## Cu$_{5}$Ni (C2/m), (001)-plane biaxial strain: -1%
EAM (force field) results
volume: 11.6 Å³/atom

## InAgBr$_{2}$ (P$\bar{3}$m1), (0001)-plane biaxial strain: +4.5%
optB88-vdW results
volume: 30.1 Å³/atom